First-principles data

Fe₂PO₄Cl [#15] by r²SCAN+U shifted to the HSE06 gap → zero-frequency electronic refractive index 1.78, ε_inf 3.18, n at 589 nm 1.81, zero-frequency electronic birefringence Δn(0) 0.056, birefringence Δn at 589 nm 0.062, νd 39
TeSeO₄ [#59] by r²SCAN+rVV10 → shortest Se–O distance 1.70 Å, shortest Te–O distance 1.87 Å
yttrium palladium silicide YPd₅Si [#123] by r2SCAN → ΔHf -0.84 eV atom⁻¹
β-Li₃N by r2SCAN → energy above the ground-state hull 8 meV atom⁻¹, cohesive energy per atom 2.82 eV atom⁻¹, ρ_calc 1.72 g/cc [lab value: Li3N (phase not stated): density 1.27 g/cm³ (hexagonal)]
ruthenium zinc phosphide Ru₁₂Zn₂P₇ [#174] by r2SCAN → shortest Ru–P distance 2.20 Å, shortest Ru–Zn distance 2.77 Å
silver plutonium oxide AgPu₄O₁₂ [#2] by r²SCAN+U → electric field gradient Vzz at Ag 1.03 ×10²¹ V/m², quadrupole asymmetry parameter for silver 0.51
SrV2SbO8 [C2/m] by r²SCAN+U → optical reflectivity R at 450 nm 11 %, optical reflectivity R at 550 nm 15 %, optical reflectivity R at 633 nm 11 %, optical reflectivity R at 650 nm 10 %
Pb₃GeSe₄ [#160] by r²SCAN+rVV10 → hole effective mass in the ab plane 0.36 m₀, hole effective mass along the c axis 0.28 m₀